First-principles data

Calculations on WMoIrAg [Pmma] with r2SCAN+SOC yield an electronic density of states near the Fermi level (within about 0.2 eV) of 0.559 states/eV per atom.
With PET-OMat-S (machine-learned potential), we obtain for Ag_Zn in RuCu3Zn4 [P4/mmm] (on 1 of 16 sublattice sites) a substitution energy E_sub of 0.68 eV.
With r2SCAN+rVV10, we obtain for In5Ga3Te4Se4 [Cm] a calculated largest gap near EF of 0.585 eV and a calculated HOMO-LUMO gap of 0.585 eV.
With PBEsol, we obtain for neutral V_Zr in Sr2ScZrO6 [P2_1/c] (calculated in a cell of 40 atoms) an electronic density of states near the Fermi level (within about 0.4 eV) of 1.006 states/eV per atom.
Calculations on an atomically thin sheet of yttrium iodide (YI3) [R-3] (1-layer slab) with r2SCAN+rVV10 yield a calculated energy gap of 3.49 eV.
Calculations on a Ta2RuPt(1 0 0) slab [I4/mmm] (4.0 Å thin film) with r2SCAN yield a calculated energy gap of 0.00 eV.
With LDA, we obtain for neutral V_N in HfMoN [P3m1] (calculated in a cell of 27 atoms) an electronic density of states near the Fermi level (within about 0.4 eV) of 0.437 states/eV per atom.
With r2SCAN, we obtain for neutral V_La (12-fold site) in La2Zn2In3 [P2_1/m] (calculated in a cell of 28 atoms) an average outward displacement of the defect's nearest neighbors of -0.035 angstrom and a largest displacement of a host atom of 0.176 angstrom.